Q: What does r2SCAN give for Ag₂AlInSe₄ [P2₁] (SL with (m, n) = (2, 2))?
A: The D(E) averaged from about 0.4 eV below to about 0.4 eV above E_F is 0.058 states/eV per atom.

Q: What does HSE06 give for NaLiSc₂S₄ [P3m1] (SL with (m, n) = (2, 2))?
A: The theoretical E_gap is 2.51 eV.

Task: estimate the PET-OMat-S (machine-learned potential) result for Mo3W3Si2 [R32] (1 + 1 superlattice).
Answer: atomic volume 15.0 Å3/atom

Task: estimate the OFR2 result for Ag₂SnAs₂ [P3̄m1] (remark: doubtful: it includes the strain energy of another functional's geometry).
Answer: formation energy from the elements 0.08 eV atom⁻¹

Q: What does r2SCAN+rVV10 give for BaPt2Cu2Au [Cccm]?
A: The atomic volume is 18.6 Å3/atom.

Q: What does SevenNet-0 (machine-learned potential) give for Ti2CoRhCu2 [Amm2] (1 + 1 superlattice) (remark: doubtful: it relaxed to a cell whose proportions differ from the given one's by over 8%)?
A: The Hill-averaged shear modulus G_H is 37.58 GPa, the Young's modulus (Voigt–Reuss–Hill average) is 104.7 GPa, the highest Γ-point phonon frequency of the simulation cell is 246.7 cm^-1, the Hill-averaged Poisson ratio is 0.393, the longitudinal wave speed c_L in a polycrystal is 5.191 km/s and the S-wave velocity of the polycrystalline material is 2.179 km/s.

Q: What does LDA give for MoNi₃ [P6₃/mmc]?
A: The D(E) averaged from about 0.4 eV below to about 0.4 eV above E_F is 1.089 states/eV per atom.

Q: What does mBEEF give for NbFeCo₄ [F4̄3m]?
A: The theoretical E_gap is 0.00 eV.

Task: estimate the SevenNet-l3i5 (machine-learned potential) result for BaSrIn₂Sn₂H₂ [Pc] (SL with (m, n) = (2, 2)).
Answer: formation energy from the elements -0.44 eV atom⁻¹

Task: estimate the r2SCAN result for ErPdAsP [P4/nmm].
Answer: atomic volume 18.4 Å3/atom

Q: What does AM05 give for TaRh2Ni [Amm2]?
A: The theoretical E_gap is 0.00 eV.

Q: What does HSE06 give for MnAsTe₂ [R3̄m] (SL with (m, n) = (1, 1)) (remark: doubtful: it includes the strain energy of another functional's geometry)?
A: The formation energy from the elements is -0.03 eV atom⁻¹.

Q: What does PBEsol give for FeNiCo₆Al₄ [Pmmm] (SL with (m, n) = (2, 2))?
A: The formation energy from the elements is -0.38 eV atom⁻¹.

Q: What does PET-OMat-S (machine-learned potential) give for CoNi3Al2 [Cm]?
A: The formation energy from the elements is -0.33 eV atom⁻¹.

Q: What does LDA give for SrGeN [P4/nmm]?
A: The D(E) averaged from about 0.4 eV below to about 0.4 eV above E_F is 0.189 states/eV per atom.

Q: What does r2SCAN give for PbFCl-type NdSeF?
A: The atomic volume is 19.3 Å3/atom.